We ran GGA-PBEsol on Y2Ga3Al3 (space group Pmmm) and found that its formation energy is -0.51 eV per atom.
We ran r²SCAN on Sc$_2$HfMn (space group P4/mmm, tetragonal) (remark: doubtful: it relaxed to a cell whose proportions differ from the given one's by over 8%) and found that its formation energy is 0.04 eV per atom.
We ran r2SCAN+D3(BJ)-ATM on Ba2CaTaO6 (space group C2/m) and found that its formation energy is -3.10 eV per atom.
When Hf$_4$N (space group Cmmm, orthorhombic) is calculated with SCAN+rVV10, the formation energy is -0.84 eV per atom.
We ran BEEF-vdW on B$_{12}$SiC (space group R3m, rhombohedral) and found that its formation energy is -0.01 eV per atom.
We ran r²SCAN on SrThF6 (space group Fm-3m) and found that its formation energy is -4.26 eV per atom.
We ran LDA on ZrTaMo2 (space group Fm-3m) and found that its formation energy is -0.07 eV per atom.
When Cu$_4$SiGeTe$_6$ (space group Cm, monoclinic) is calculated with optPBE-vdW, the formation energy is -0.07 eV per atom.
When PbGeP$_2$ (space group I$\bar{4}$2d, tetragonal) is calculated with HSE, the formation energy is 0.11 eV per atom.
We ran WC on Au$_5$Sn$_2$ (space group P4/mmm, tetragonal) (remark: doubtful: it includes the strain energy of another functional's geometry) and found that its formation energy is 0.02 eV per atom.
We ran rSCAN on MgGa3 (space group P4/mmm) (remark: doubtful: it includes the strain energy of another functional's geometry) and found that its formation energy is -0.05 eV per atom.
We ran MACE-MPA-0 (machine-learned potential) on In$_4$As$_3$Sb (space group R3m, rhombohedral) and found that its formation energy is -0.20 eV per atom.
When Al$_4$GaN$_5$ (space group Immm, orthorhombic) is calculated with SevenNet-0 (machine-learned potential), the formation energy is -1.05 eV per atom.
We ran LAK on Mg$_2$Sc$_6$N (space group Fm$\bar{3}$m, cubic) (remark: doubtful: it includes the strain energy of another functional's geometry) and found that its formation energy is -0.47 eV per atom.
When Hg2SnGeSb4 (space group I-4) is calculated with LAK (remark: doubtful: it includes the strain energy of another functional's geometry), the formation energy is 0.11 eV per atom.
We ran PET-OMAD-S (machine-learned potential) on Hf4Al2SiGe3 (space group Cm) and found that its formation energy is -0.60 eV per atom.
We ran HSE on Sn$_2$SSe (space group I4$_1$/amd, tetragonal) and found that its formation energy is -0.36 eV per atom.
When NaBC (space group P6$_3$/mmc, hexagonal) is calculated with LDA (remark: doubtful: it includes the strain energy of another functional's geometry), the formation energy is -0.10 eV per atom.
We ran HSE on MgLaAg$_2$Ga$_2$ (space group P$\bar{3}$m1, trigonal) and found that its formation energy is -0.41 eV per atom.
We ran LDA on Zr$_6$AgIn (space group Pm$\bar{3}$, cubic) and found that its formation energy is -0.22 eV per atom.
We ran OFR2 on SrMgAu$_2$In$_2$ (space group P$\bar{3}$m1, trigonal) and found that its formation energy is -0.55 eV per atom.
When Ga$_2$SeTe$_2$ (space group R$\bar{3}$m, rhombohedral) is calculated with optPBE-vdW, the formation energy is -0.22 eV per atom.
We ran GGA-PBEsol on YK$_2$BiSeS$_3$ (space group Pm, monoclinic) and found that its formation energy is -1.36 eV per atom.
When CdIn$_2$O$_4$ (cadmium indium oxide) (space group P$\bar{4}$2m, tetragonal) is calculated with LDA, the formation energy is -1.42 eV per atom.
We ran WC on SnSi6C (space group Pm) and found that its formation energy is 0.22 eV per atom.
We ran r²SCAN on La$_2$RuC (space group Immm, orthorhombic) and found that its formation energy is -0.27 eV per atom.
We ran HSE on Mn$_3$CdTe$_4$ (space group P$\bar{4}$3m, cubic) (remark: not the ground state) and found that its formation energy is -0.69 eV per atom.
When Zn$_4$VPN$_6$ (space group Cm, monoclinic) is calculated with GGA-PBEsol, the formation energy is -0.49 eV per atom.
When Be$_2$CdZnSe$_4$ (space group P3m1, trigonal) is calculated with MACE-MPA-0 (machine-learned potential), the formation energy is -0.65 eV per atom.
We ran r²SCAN on V$_4$PdZn (space group P4/mmm, tetragonal) and found that its formation energy is -0.07 eV per atom.
We ran LDA on tetragonal silver indium disulfide (remark: doubtful: it includes the strain energy of another functional's geometry) and found that its formation energy is -0.47 eV per atom.
We ran GGA-PBEsol on LaAuGa$_2$ (space group R$\bar{3}$m, rhombohedral) and found that its formation energy is -0.67 eV per atom.